Computed values

Calculations on the cesium silver calcium bromide CsAg3Ca4Br12 in Im-3 with r2SCAN+rVV10 yield a Cs 5p electron count per atom (filled states) of 6.0, a normalized first moment of the occupied Cs 5p projected density of states about the VBM of -7.30 eV, an Ag 4d electron count per atom (filled states) of 9.9, a normalized first moment of the occupied Ag 4d projected density of states about the VBM of -2.10 eV, a Br 4p electron count per atom (filled states) of 5.7 and a normalized first moment of the occupied Br 4p projected density of states about the VBM of -2.22 eV. Calculations on Sr2CrNpO6 in I4/m with HSE06 yield a calculated min. direct gap of 3.13 eV. With r2SCAN+rVV10, we obtain for La8Sb3Te4S in R-3m a formation energy from the elements of -1.81 eV per atom. With r2SCAN, we obtain for intermetallic Sc4OsHg3 in P4/mmm a real part of the dielectric function at 633 nm of 4.7 and an imaginary permittivity ε″ at 633 nm of 19.